Computed values

formula  case  theory  remark  log10 of an upper bound on the high-pressure rate constant in s⁻¹ (200 °C)  log10 of an upper bound on the high-pressure rate constant in s⁻¹ (300 °C)  log10 of an upper bound on the high-pressure rate constant in s⁻¹ (400 °C)
the gas-phase reaction Mo(EtCp)(CO)2(NO) → Mo(EtCp)(CO)2 + NO  -  a collision-limit estimate on CCSD(T)//PBE0-D3(BJ)  not checked against measurements; a ground state's spin is unsure  -19.5  -12.7  -8.0
the gas-phase reaction Cu(acnac)2 → Cu(acnac) + acnac  acnac: 4-methylamino-3-penten-2-onato  a collision-limit estimate on r2SCAN-D4//PBE0-D3(BJ)  not checked against measurements  -12.2  -6.4  -2.4
gas-phase reaction Hf(iPr)4 → Hf(iPr)3 + iPr  -  a collision-limit estimate on PBE0-D3(BJ)  not checked against measurements  -11.4  -5.8  -1.9
gas-phase reaction Si(OMe)3(Me-amd) → Si(OMe)3 + Me-amd  Me-amd: N,N'-dimethylacetamidinato  a collision-limit estimate on PBE0-D3(BJ)  not checked against measurements  -24.4  -16.5  -11.0
gas-phase reaction MoCp(allyl)(CO)2 → MoCp(CO)2 + allyl  -  a collision-limit estimate on r2SCAN-D4//PBE0-D3(BJ)  not checked against measurements; a ground state's spin is unsure  -14.2  -8.1  -3.9
gas-phase reaction Ti(NMe2)3(OEt) → Ti(NMe2)3 + OEt  -  a collision-limit estimate on ωB97M(2)//PBE0-D3(BJ)  not checked against measurements  -30.0  -21.3  -15.2
gas-phase reaction Rh(iPr-amd)(chd) → Rh(chd) + iPr-amd  chd: 1,3-cyclohexadiene, iPr-amd: N,N'-diisopropylacetamidinato  a collision-limit estimate on r2SCAN-D4//PBE0-D3(BJ)  not checked against measurements; a structure keeps a stray imaginary mode  -24.4  -16.4  -10.8
gas-phase reaction In(mmp) → In + mmp  mmp: 1-methoxy-2-methyl-2-propoxo  a collision-limit estimate on ωB97M(2)//PBE0-D3(BJ)  not checked against measurements; spin-orbit coupling is treated only roughly  -24.7  -17.5  -12.4
gas-phase reaction Cr(CO)4 → Cr(CO)3 + CO  -  a collision-limit estimate on r2SCAN-D4//PBE0-D3(BJ)  not checked against measurements; a ground state's spin is unsure  -1.8  1.9  4.6
gas-phase reaction Sc(dmp)3 → Sc(dmp)2 + dmp  dmp: 3-dimethylaminopropyl  a collision-limit estimate on r2SCAN-D4//PBE0-D3(BJ)  not checked against measurements; the functionals disagree widely  -9.0  -3.5  0.3
gas-phase reaction Zn(SiMe3)Cl → ZnCl + SiMe3  -  a collision-limit estimate on CCSD(T)//PBE0-D3(BJ)  not checked against measurements  -16.1  -10.1  -5.9
gas-phase reaction [GaMeCl2]2 → 2 GaMeCl2  -  a collision-limit estimate on PBE0-D3(BJ)  not checked against measurements  8.0  9.9  11.3